{"formula": "a-In–Ga–Zn–O with cation ratio In:Ga:Zn = 2:1:2", "case": "metal with a share of the trapped electrons at an O vacancy (charge 0)", "xc": "HSE06 on r²SCAN geometries", "remark": "such values missed their lab check; a learned potential made the glass; some sites may ionize in a larger cell; some sites include a lasting rearrangement of the glass", "greatest absolute value of e²qQ/h (C_Q) for ⁷¹Ga among 16 such sites occupied by gallium [MHz]": 35.5, "SD (1σ) of absolute ⁷¹Ga C_Q values (16 Ga sites) [MHz]": 6.2, "average absolute C_Q of ⁷¹Ga, 13 sites with 3 O neighbours [MHz]": 18.7}
{"formula": "bare bixbyite In2O3(111)", "case": "F atom (bonded to 2 In of the surface) of reacted SiF4 (split into F3Si (on O) and F (on In)), coverage 0.56 per nm²", "xc": "r²SCAN ΔSCF on r²SCAN+rVV10 geometries", "remark": "its lab check passed, but had no case like this; other products may be lower", "F 1s core ionization energy (relative to the vacuum level of the surface with no adsorbate, calibrated using one experimental peak) [eV]": 688.69}
{"formula": "AlSc", "sg": "Pm-3m", "case": "S_i, S2 partial pressure of 1 bar, provided no compound precipitates", "xc": "RPBE on rescaled r²SCAN geometries", "remark": "not checked against measurements; beyond the dilute limit, so only a formal value", "log10 of the equilibrium concentration of dissolved S in atoms per host atom at 100 °C": 3.8, "log10 of the equilibrium concentration of dissolved S in atoms per host atom at 400 °C": -0.1, "log10 of the equilibrium concentration of dissolved S in atoms per host atom at 800 °C": -1.9}
{"formula": "diamond-cubic germanium", "case": "(S_Ge + B_Ge) complex, at the measured lattice, charge 0, spin 1/2, about Cs symmetry, nucleus: Ge with 4 Ge at 2.44 to 2.45 Å, 6.1 Å from the atom with the most spin", "xc": "r²SCAN on HSE06 geometries", "remark": "the isotropic part lacks core polarization", "⁷³Ge Fermi contact hyperfine interaction [MHz]": -12.9, "⁷³Ge dipolar hyperfine constant T (A∥ = a_iso + 2T) [MHz]": -1.36}
{"formula": "gas-phase dissociative ionization e⁻ + GeCl3(NMe2) → GeCl3 + NMe2⁺ (rearranged) + 2 e⁻", "xc": "ωB97M-V//ωB97X-D3(BJ)", "remark": "not checked against measurements", "thermochemical threshold at 0 K [eV]": 8.80}
{"formula": "AsH3 adsorbed on fluorinated bixbyite Y2O3(111) with 3.1 bridging F per nm²", "case": "adsorbed without dissociation, 0.52/nm²", "xc": "HSE06-D3//r²SCAN+rVV10", "remark": "not checked against measurements", "adsorbate binding energy Eb (more negative = stronger binding) [eV]": -0.68}
{"formula": "a-InGaO (In:Ga = 1:1)", "case": "O atom (bonded to 1 In and 2 Ga; 2.93 Å from the defect) at an O vacancy holding one H (charge -1; as H on metal; the missing O was bonded to 1 In and 2 Ga; nearest metals Ga at 1.6 Å, Ga at 1.6 Å, In at 2.3 Å, In at 3.4 Å and Ga at 3.6 Å)", "xc": "r²SCAN", "remark": "such values missed their lab check; a learned potential made the glass; metals trap two of the electrons, and in HSE06 such forms are almost never as stable as charge +1", "¹⁷O QCC (C_Q) [MHz]": 5.01, "asymmetry parameter η of the electric field gradient tensor": 0.58}
{"formula": "hydroxylated (010) face of beta-Ga2O3 bearing 5.8 terminal and 5.8 bridging OH groups per square nanometer", "case": "F atom (bonded to Mo, and to Ga of the surface; one of 3 alike) of intact adsorbed MoF6, areal coverage of 0.73 per square nanometer", "xc": "r²SCAN ΔSCF on r²SCAN+rVV10 geometries", "remark": "its lab check passed, but had no case like this; at best metastable, as a reacted form is lower; a bond of the surface opens", "F 1s core ionization energy (relative to the vacuum level of the surface with no adsorbate, calibrated using one experimental peak) [eV]": 690.53}
{"formula": "reaction CoCp(CO)2(g) + 5 HCOOH(g) → Co(s) + 12 CO(g) + 15/2 H2(g)", "xc": "rev-vdW-DF2", "remark": "this method missed its lab check, putting depositions too far uphill", "ΔEel for the reaction [eV]": 13.43, "Gibbs reaction energy at 200 °C, all gases at 1 bar each [eV]": 2.35, "Gibbs reaction energy at 300 °C, all gases at 1 bar each [eV]": 0.47, "Gibbs reaction energy at 400 °C, all gases at 1 bar each [eV]": -1.41}
{"formula": "8-formula-unit perovskite BaZrO3 cell containing 1 Ba in place of Zr and 1 vacant O site", "case": "most stable configuration found, fully relaxed, P1 symmetry, pseudocubic a ≤ b ≤ c", "xc": "PBEsol on r²SCAN+rVV10 geometries", "remark": "not checked against measurements", "mean Z*aa(Ba) [e]": 2.72, "average Born effective charge of Ba along the b axis [e]": 2.83, "average Born effective charge of Ba along the c axis [e]": 2.83, "mean Z*aa(Zr) [e]": 5.57, "average Born effective charge of Zr along the b axis [e]": 5.76, "average Born effective charge of Zr along the c axis [e]": 5.76}
{"formula": "threefold-coordinated N with a dangling bond (bonded to three Ga) near the Si3N4/GaN(1-100) interface", "case": "distance from interface 1 into the GaN: 0.8 Å", "xc": "r²SCAN", "remark": "one site in one model; shallow levels aren't counted; the carrier is trapped on other atoms nearby", "charge state with minimum formation energy at the GaN VBM [e]": 0.00, "stable charge q at the GaN conduction-band edge Fermi level position [e]": -1}
{"formula": "monoclinic ZrO2", "sg": "P21/c", "case": "Os on Zr's site, charge +3, spin 1/2, about C1 symmetry, nucleus: Zr with 7 O at 2.04 to 2.30 Å, 3.48 Å from the atom with the most spin", "xc": "PBEsol on HSE06 geometries", "remark": "hardly checked against measurements for such a metal; the isotropic part is numerically unsure by about 3 MHz; the isotropic part lacks core polarization", "isotropic hyperfine parameter a for zirconium-91 [MHz]": -12.7}